At the r2SCAN level, the (21-30) face of ScAlCO in P63mc shows a γ_surf of 1.98 J/m².
According to PBE, the (331) surface of NiS in F-43m (no spin) has a γ_surf of 0.30 J/m².
At the r2SCAN+rVV10 level, the (210) face of A15 Nb3Rh shows a γ_surf of 2.98 J/m².
According to r2SCAN+rVV10, the (001) face of LaRhSi in P4/nmm has a γ_surf of 0.57 J/m².
At the r2SCAN+rVV10 level, the (101) face of ThTe2 in Pnma (remark: perhaps lowered by a distortion) shows a γ_surf of 0.64 J/m².
According to r2SCAN+rVV10, the (101) face of Ba3MgS3Cl2 in Pnma has a γ_surf of 0.56 J/m².
According to PBE, the (100) surface of Ba2Pt in Pnnm has a γ_surf of 0.50 J/m².
At the r2SCAN+rVV10 level, the (100) surface of YNiSb in F-43m (no spin) shows a γ_surf of 1.50 J/m².
At the r2SCAN level, the (101) face of Pr2FeCoSi6 in P4mm (spin polarisation off) shows a γ_surf of 1.55 J/m².
According to r2SCAN+rVV10, the (01-12) face of PbMgI4 in P-3m1 has a γ_surf of 0.23 J/m².
According to r2SCAN+rVV10, the (110) face of marcasite-type RuAs2 has a γ_surf of 1.84 J/m².
At the PBE level, the (0001) face of CsAu3Sn4 in P-3m1 (different surface termination) shows a γ_surf of 0.38 J/m².
At the r2SCAN+rVV10 level, the (110) surface of AcPtSn in I41md shows a γ_surf of 1.06 J/m².
According to r2SCAN, the (210) face of MgNi2Ga in Fm-3m (spin polarisation off) has a γ_surf of 1.68 J/m².
At the r2SCAN level, the (001) face of LaRhGe in P4/nmm shows a γ_surf of 0.42 J/m².
At the r2SCAN level, the (11-20) face of NaReN2 in R3m shows a γ_surf of 2.65 J/m².
According to r2SCAN+rVV10, the (10-10) surface of ThPt5 in P6/mmm has a γ_surf of 1.99 J/m².
According to PBE, the (100) surface of ScZr3 in Pm-3m has a γ_surf of 1.36 J/m².
According to r2SCAN, the (102) surface of DyMgSi in Pnma has a γ_surf of 1.18 J/m².
At the r2SCAN+rVV10 level, the (111) face of AlSbO4 in P21212 (remark: may be polar) shows a γ_surf of 1.96 J/m².
According to r2SCAN, the (0001) face of PbZrMo2S6 in P63/m has a γ_surf of 0.29 J/m².
According to r2SCAN+rVV10, the (0001) surface of ThIr3Ge2 in P6/mmm (remark: perhaps lowered by a distortion) has a γ_surf of 1.73 J/m².
According to r2SCAN+rVV10, the (211) face of Li2BaI4 in P4/nbm has a γ_surf of 0.25 J/m².
According to r2SCAN, the (001) face of Ba3Re2Os4P6 in I4/mmm has a γ_surf of 0.74 J/m².
According to r2SCAN, the (11-1) face of TaSbO5 in P-1 has a γ_surf of 1.23 J/m².
At the r2SCAN level, the (10-11) surface of ThAu2 in P6/mmm shows a γ_surf of 1.13 J/m².
At the PBE level, the (100) face of LiLa2Ir in Fm-3m (different surface termination) shows a γ_surf of 0.74 J/m².
At the r2SCAN level, the (10-14) face of BaMg2(SO4)3 in R-3c shows a γ_surf of 0.43 J/m².
According to r2SCAN, the (001) face of Mg10Pd11Au2 in I4/mmm has a γ_surf of 1.16 J/m².
According to PBE, the (221) surface of ThIr3 in Pm-3m has a γ_surf of 1.56 J/m².
According to r2SCAN, the (10-11) face of AcPtP in P-6m2 has a γ_surf of 0.94 J/m².
At the r2SCAN level, the (0001) face of Ca4Al3Si3 in P-3m1 (different surface termination) shows a γ_surf of 0.47 J/m².